First-principles data

r²SCAN gives Rh5CuIn6 (space group P2/m) a hyperbolic spectral bandwidth Δ(ħω) of 0.00 eV and a mean imaginary part of the interband dielectric function from 800 to 2500 nm of 26.
r²SCAN gives Ca2MnAs2 (space group Cmc21) an average spin moment per Mn atom including induced moments of 4.77 μ_B.
r2SCAN+rVV10 gives K2CdSb(SH)S3 (space group P-1) a conduction-band effective mass of 1.30 m_0.
r2SCAN shifted to the HSE06 gap with spin–orbit coupling gives BiSF (space group P63/mmc) a computed onset energy in excess of the band gap Eg of 0.55 eV, a lowest photon energy with direct absorption coefficient α_dir ≥ 10 μm⁻¹ of 2.36 eV, a coefficient of direct absorption for 589 nm light of 2.8 per μm and a maximum theoretical PV efficiency for a 0.5-micrometer-thick absorber (direct absorption only) of 15.4 %.
r²SCAN gives RbVO2(IO3)2 (space group P-1) a per-atom electron population of the occupied Rb(4p) states of 6.0, a centroid of the occupied Rb 4p PDOS (E_VBM = 0) of -8.03 eV, a per-atom electron population of the occupied V(3d) states of 2.9, a centroid of the occupied V 3d PDOS (E_VBM = 0) of -2.90 eV, a per-atom electron population of the occupied I(5p) states of 2.2 and a centroid of the occupied I 5p PDOS (E_VBM = 0) of -4.96 eV.
r2SCAN+U gives SrNiF5 (space group P212121) an average spin moment per Ni atom including induced moments of 1 μ_B.
r²SCAN predicts that NbMo2Cr (space group F-43m) has an electronic DOS at the Fermi energy of 0.46 per eV per atom.
r²SCAN predicts that NiRuGa2 (space group Fm-3m) has an absorptive part of the interband relative permittivity at 0.5 eV of 46, an absorptive part of the interband relative permittivity at 0.75 eV of 29, an absorptive part of the interband relative permittivity at 1 eV of 22, an absorptive part of the interband relative permittivity at 1.25 eV of 19, an absorptive part of the interband relative permittivity at 1.5 eV of 17 and an absorptive part of the interband relative permittivity at 2 eV of 17.
r²SCAN predicts that the 193Ir Mössbauer spectrum of Sc3Ru2Ir (space group P-3m1) has an Ir Mössbauer shift δ (w.r.t. Ir metal) of 1.38 mm/s.
r2SCAN+U gives LiMgCrF6 (space group P-31c) a computed minimum direct band gap of 4.20 eV.
r2SCAN+rVV10 predicts that C10H6Br4Cl2CoN2 (space group P-4b2) has a per-atom electron population of the occupied Co(3d) states of 7.3, a centroid of the occupied Co 3d PDOS (E_VBM = 0) of -1.97 eV, a per-atom electron population of the occupied C(2p) states of 2.7, a centroid of the occupied C 2p PDOS (E_VBM = 0) of -5.94 eV, a per-atom electron population of the occupied N(2p) states of 3.5 and a centroid of the occupied N 2p PDOS (E_VBM = 0) of -5.21 eV.
r2SCAN+rVV10 gives HgPtCl6 (space group C2/c) an E above hull of 50 meV atom⁻¹, an atomisation energy per atom of 2.56 eV/atom, a calculated density of 5.27 g/cm3 and an E_form (SOC) of -0.716 eV/atom.